Task: estimate the r2SCAN on HSE06 geometries result for Cu_Ge in diamond-cubic Ge (at the measured lattice, charge -2, spin 1/2, about Cs symmetry, nucleus: Cu with 4 Ge at 2.30 to 2.35 Å, part of the defect, 2.35 Å from the atom with the most spin) (remark: transition-metal guests' couplings missed their lab check; probably depends on the cell's size; sensitive to the k-mesh; rough, as it's sensitive to the k-mesh; the orbital term is left out, and may be large).
Answer: dipolar ⁶³Cu hyperfine coupling A_dip (A∥ = A_iso + 2A_dip) 49.1 MHz